compound & symmetry & method & magnetization M [μB/atom] \\
\hline
Os₃Te₈ & R3̄ & r2SCAN+rVV10 & 0.00 \\
AgGaTe₂ & I4̄2d & HSE06+D3 & 0.00 \\
Zn₆VO₄(PO₄)₃ & P1 & HSE06 hybrid DFT & 0.00 \\
Tl3Sb2Cl9 & Pnma & r2SCAN+rVV10 & 0.00 \\